We ran r²SCAN on In-on-Al substitutional defect near the amorphous Al₂O₃/amorphous In₃GaZn₂O₈ heterointerface (1.1 Å into the amorphous Al2O3 from interface 2, at a site bonded to 4 O) (remark: one site in one model; shallow levels aren't counted) and found that its thermodynamically stable charge state for all Fermi levels in the gap of amorphous In₃GaZn₂O₈ is 0.00 e.

When Zn interstitial near the amorphous HfO₂/amorphous In₃GaZn₂O₈ interface (7.0 Å into the amorphous In3GaZn2O8 from interface 2, bonded to 4 O at charge +2) is calculated with HISS (remark: one site in one model; shallow levels aren't counted), the thermodynamically stable charge state for all Fermi levels in the gap of amorphous In₃GaZn₂O₈ is 2 e.